Calculated properties

crystal, system, theory, remark, net growth per cycle of copper at a deposition temperature of 400 °C [atoms/nm²]
"thermal ALD of Cu on Cu(111) from Cu(P(CH3)3)(acac), then NH3, then H2", "doses: 10 Pa for 2 s then 100 Pa for 10 s then 100 Pa for 10 s, with 5 s purges, acac: acetylacetonate", a mean-field microkinetic model on optB88-vdW//rev-vdW-DF2 (worse than guessing on published processes), "this model missed its lab check; the model has no sink for the precursor's carbon, so any that stays limits growth; unlimited, CVD-like growth from an endless supply of gas, with solid C favoured", 140